First-principles data

1. alpha-quartz SiO2 (P3221), S on O's site, charge +2, atom: O with 1 S at 1.78 Å and 2 Si at 1.80 to 1.86 Å, 1.8 Å from the defect: r2SCAN meta-GGA (remark: metastable, as the same atoms form a lower defect) ground-state Bader charge of O -1.35 e, O Bader charge variation ΔQ with respect to the perfect lattice 0.27 e